We ran ωB97X-D3(BJ) on an intermediate of the gas-phase ligand exchange Ni(dmap)2 + AlH3 → NiH(dmap) + AlH2(dmap) (singlet, with both the old and the new bonds, off the path; dmap: 1-dimethylamino-2-propoxide) (remark: spin-contaminated) and found that its Ni-N distance (bond that the reaction breaks) is 1.99 Å, its Ni-N Mayer bond order (bond that the reaction breaks) is 0.48, its Al-H distance (bond that the reaction breaks) is 1.74 Å, its Al-H Mayer bond order (bond that the reaction breaks) is 0.39, its Ni-H distance (bond that the reaction forms) is 1.53 Å and its Ni-H Mayer bond order (bond that the reaction forms) is 0.62. When the gas-phase ligand exchange Ni(acac)2 + SiH3N(CH3)2 → Ni(N(CH3)2)(acac) + SiH3OC(CH3)(CHC(CH3)(O)) (acac: acetylacetonate) is calculated with ωB97X-D3(BJ), the Ni-N distance (new bond in the first product) is 1.79 Å, the Ni-N Mayer bond order (new bond in the first product) is 1.06 and the Hirshfeld charge on the Ni in the first product is 0.32 e.